DFT results

Formula; Symmetry; Theory; Modulus of elasticity in shear [GPa]; Elastic modulus (E) [GPa]; Poisson's ratio (μ); D_calc [g/cc]; Bulk modulus of elasticity [GPa]; Universal anisotropy index (5G_V/GR + KV/KR − 6); experiment
TiP2S6; R3; r2SCAN+rVV10; 16.1; 39.4; 0.22; 2.53; 20.0; 3.0; -
K2NaBP2; C2/m; r2SCAN+rVV10; 10.0; 26.1; 0.31; 1.81; 22.9; 1.1; -
Ta3Mo2Pd; P4/mmm; r2SCAN meta-GGA; 72.1; 196; 0.36; 14; 228; 0.70; -
AmS2Cl2; C2/m; r2SCAN+rVV10; 6.8; 17.9; 0.32; 4.71; 15.5; 2.4; -
MnFe2Pt9; P4/mmm; r2SCAN meta-GGA; 93.0; 247; 0.33; 18; 241; 0.46; -
manganese ditelluride; P-3m1; r2SCAN+rVV10; 14.4; 38.1; 0.32; 6.52; 34.1; 2.2; "MnTe2 (Pa-3): density 6.15 g/cm³ (from lattice constant); MnTe2 (pyrite, Pa-3): bulk modulus 32.4 GPa"
AgZnMn4Se8; F-43m; r2SCAN meta-GGA; 18.2; 50.1; 0.37; 5.55; 66.7; 1.6; -
NiPt2Si4; R-3m; r2SCAN meta-GGA; 48.1; 132; 0.37; 8.93; 175; 2.5; -
GdMgGa; P-62m; r2SCAN meta-GGA; 48.8; 116; 0.19; 6.06; 61.9; 0.33; -
Mg5WIr6; Immm; r2SCAN meta-GGA; 95.5; 243; 0.27; 13.7; 179; 0.33; -
alpha-SrCr2O4; -; r2SCAN+U; 63.0; 164; 0.30; 4.83; 134; 1.5; -
Ba3ZnSi2; P21/c; r2SCAN meta-GGA; 9.5; 25.4; 0.34; 3.92; 25.8; 1.1; -
Ti7Ni6; R-3m; r2SCAN meta-GGA; 79.1; 204; 0.29; 6.50; 164; 0.32; -
D019 Ti3Ga; -; r2SCAN meta-GGA; 59.4; 154; 0.30; 5.48; 125; 0.32; -
SrPtF6; R-3; r2SCAN meta-GGA; 7.6; 19.9; 0.31; 5.24; 16.1; 23; -
Sc6PSe2S3; C2/m; r2SCAN meta-GGA; 57.4; 143; 0.25; 4.09; 94.4; 0.64; -
YRu2B2; Fddd; r2SCAN meta-GGA; 59.5; 162; 0.36; 7.28; 190; 1.0; -
Tb2Mn12P7; P-6; r2SCAN meta-GGA; 77.4; 180; 0.16; 6.67; 88.9; 0.05; -
CaLa5Mg6; Cmmm; r2SCAN meta-GGA; 18.3; 46.0; 0.26; 3.86; 31.4; 3.2; -
Sc2MgPt; P4/mmm; r2SCAN meta-GGA; 39.5; 101; 0.28; 6.36; 71.2; 1.0; -
Cs3CuCl5; Ibam; r2SCAN+rVV10; 8.2; 20.8; 0.27; 3.55; 15.0; 0.45; -
CaSc2Au4Zn; R-3m; r2SCAN meta-GGA; 14.4; 39.9; 0.39; 10.3; 51.5; 13; -
AuSbS2; C2/c; r2SCAN+rVV10; 8.1; 21.1; 0.30; 6.35; 16.0; 7.3; -
triniobium octabromide; R-3m; r2SCAN+rVV10; 18.4; 46.3; 0.26; 5.38; 26.8; 4.5; density 5.404 g/cm³ (β, X-ray density)
CaTaRh; P4/nmm; r2SCAN meta-GGA; 35.2; 91.8; 0.30; 7.70; 70.4; 0.61; -
V7Mo3Cr2; I4/mmm; r2SCAN meta-GGA; 57.8; 155; 0.34; 7.60; 161; 1.3; -
Ti2AlO; P6_3/mmc; r2SCAN meta-GGA; 108; 268; 0.23; 4.50; 168; 0.07; -
LaPdAuSi2; I-4m2; r2SCAN meta-GGA; 58.2; 151; 0.30; 8.76; 123; 0.31; -
Sr2SnS3; Immm; r2SCAN+rVV10; 31.7; 80.0; 0.26; 4.09; 56.3; 1.3; -
LaScMg2Ag4; R-3m; r2SCAN meta-GGA; 19.5; 53.0; 0.36; 6.41; 62.7; 0.47; -
CrPt2Al4; R-3m; r2SCAN meta-GGA; 89.6; 226; 0.26; 8.52; 157; 0.22; -
YCoRh2Ga4; R-3m; r2SCAN meta-GGA; 54.9; 143; 0.30; 8.27; 118; 1.6; -